crystal, symmetry, system, theory, result
AgAuTe, C2/m, "S substituting for Te, 12.5% S", GGA-PBEsol, density of states within about 0.4 eV of the Fermi energy 0.212 states/eV per atom
Mg11PbNb4Ir16, I4/mmm, -, HSE, density of states within about 0.4 eV of the Fermi energy 0.145 states/eV per atom
Nb3Au2, I4/mmm, "titanium replacing niobium (next to 2 Au and 12 Nb), 1 in every 15 substituted", r²SCAN, density of states within about 0.4 eV of the Fermi energy 0.661 states/eV per atom
TiPdGe, P31m, "manganese replacing titanium, 1 in every 9 substituted", GGA-PBEsol, density of states within about 0.4 eV of the Fermi energy 0.660 states/eV per atom; spin polarization near the Fermi level 3.35 %; total magnetic moment per cell 3.02 μB; maximum spin magnetic moment on a single atom 3.542 μB
LaScNi2Sn2, P-3m1, -, optB88-vdW, density of states within about 0.4 eV of the Fermi energy 0.661 states/eV per atom; arithmetic mean of the Voigt and Reuss shear moduli 42.39 GPa; VRH-averaged elastic modulus E 109.7 GPa; single-crystal elastic constant C11 165.3 GPa; single-crystal elastic constant C12 82.75 GPa; single-crystal elastic constant C13 51.35 GPa
Ta3CrAl2C2, P3m1, "neutral Al-on-Ta antisite (site 3 of 3), 32-atom cell", DFT-LDA, density of states within about 0.4 eV of the Fermi energy 0.464 states/eV per atom
TiNbW2N4, Amm2, "neutral tungsten-site vacancy (site 1 of 2), supercell size: 24 atoms", WC, density of states within about 0.4 eV of the Fermi energy 0.257 states/eV per atom
Zr3TaS8, R-3m, "neutral carbon interstitial, supercell size: 24 atoms", rVV10, density of states within about 0.4 eV of the Fermi energy 0.285 states/eV per atom
Y2CuCo3Ge4, P-4m2, "neutral cobalt-site vacancy (5-fold site), supercell size: 30 atoms", r²SCAN, density of states within about 0.4 eV of the Fermi energy 0.570 states/eV per atom; spin polarization near the Fermi level -6.41 %; maximum spin magnetic moment on a single atom 1.530 μB
L12 PdCu3, Pm-3m, "Li substituting for Cu, 8.33% Li", rev-vdW-DF2, density of states within about 0.4 eV of the Fermi energy 0.339 states/eV per atom
Ti4Co7Ge3Si3, R3m, "nickel replacing cobalt (12-fold site), 1 in every 14 substituted", r²SCAN, density of states within about 0.4 eV of the Fermi energy 0.731 states/eV per atom
La2ZnN2, I4/mmm, "aluminum replacing zinc, 1 in every 5 substituted", r2SCAN+SOC, density of states within about 0.4 eV of the Fermi energy 0.252 states/eV per atom
TiMo3S6Se2, Pmm2, -, rev-vdW-DF2, density of states within about 0.4 eV of the Fermi energy 0.380 states/eV per atom
Au2In3Sb, P-4m2, "lead replacing indium (site 3 of 3), doped with 16.7% lead", r²SCAN, density of states within about 0.4 eV of the Fermi energy 0.352 states/eV per atom
face-centered cubic Al, -, -, GGA-PBEsol, density of states within about 0.4 eV of the Fermi energy 0.392 states/eV per atom
Ta2Nb2VN5, P-6m2, "neutral niobium-site vacancy, supercell size: 40 atoms", r2SCAN+D3(BJ)-ATM, density of states within about 0.4 eV of the Fermi energy 0.209 states/eV per atom